Formula, System, Functional, Remark, Result
polar Pca2₁ phase of HfO2 with 3.12 cat.% Mg and compensating vacancies on 1.56% of O sites, "unstressed, disorder represented by a single Hf31MgO63 quasirandom cell", r²SCAN, not checked against measurements, mean optical dielectric constant 4.64
"polar orthorhombic (Pca2_1) ZrO2, Mo on 6.25% of cation sites, compensating cation vacancies on 3.12% of cation sites", "no applied stress, Zr29Mo2O64 quasirandom supercell (one configuration), homogeneous reversal via polar-spacer layer interchange", HSE06 on r2SCAN+rVV10 geometries, the band's highest image may be no saddle; another path to the same state is lower, calculated Eg (at the transition state) 3.44 eV